{"compound": "ScAl3O6", "space_group": "R3, no. 146", "method": "rigid-ion Morse (force field)", "bulk elastic modulus [GPa]": 249}
{"compound": "ordered Sn0.25Ge0.75O2", "space_group": "Immm, no. 71", "system": "+2.4% uniaxial strain along [010]", "method": "rigid-ion Morse (force field)", "volume per atom [Å3/atom]": 10.2}
{"compound": "half-Heusler LuNiBi", "space_group": "F-43m, no. 216", "method": "PBEsol", "arithmetic mean of the Voigt and Reuss shear moduli [GPa]": 58.22, "VRH Young's modulus [GPa]": 145.3, "C11 [GPa]": 189.2, "C12 [GPa]": 49.48, "C44 [GPa]": 51.53, "Poisson's ratio (Voigt–Reuss–Hill average)": 0.248}
{"compound": "Mo3ReS8", "space_group": "Pm", "system": "+0.8% biaxial strain in the (001) plane", "method": "PBE+D3(BJ)", "longest center-to-vertex distance in the Mo coordination polyhedron [angstrom]": 2.445, "strain along the (001) plane normal [%]": -0.537}
{"compound": "2H-WSSe", "system": "+3% shear strain between [1-100] and [11-20]", "method": "PBE+D3(BJ)", "static dielectric constant": 12.6}
{"compound": "Ba3CaMg2B3O9F3", "space_group": "R3, no. 146", "method": "SevenNet-0 (machine-learned potential)", "arithmetic mean of the Voigt and Reuss shear moduli [GPa]": 24.00, "VRH Young's modulus [GPa]": 64.93, "C11 [GPa]": 104.4, "C12 [GPa]": 68.77, "C13 [GPa]": 47.31, "C33 [GPa]": 126.6}
{"compound": "Cs2S3", "space_group": "Cmc2_1, no. 36", "method": "r2SCAN", "ΔEf [eV/atom]": -1.01}
{"compound": "Li2CdMn3O8", "space_group": "R-3m, no. 166", "system": "+1.5% biaxial strain in the (11-20) plane", "method": "PBE", "volume per atom [Å3/atom]": 11.7}
{"compound": "ordered ZnSe0.5Te0.5", "space_group": "P3m1, no. 156", "system": "at 8 GPa", "method": "LDA", "volume per atom [Å3/atom]": 21.7}
{"compound": "SrGaAl2As", "space_group": "P3m1, no. 156", "method": "AM05", "average DOS within approximately ±0.2 eV of the Fermi level [states/eV per atom]": 0.254}
{"compound": "Hg4TeSeS2", "space_group": "Cm, no. 8", "method": "MS2", "volume per atom [Å3/atom]": 28.9}
{"compound": "Y3GaAl2N6", "space_group": "P3m1", "method": "PET-OMat-S (machine-learned potential)", "lowest Γ-point phonon frequency excluding acoustic modes (imaginary reported as negative) [cm-1]": 21.52}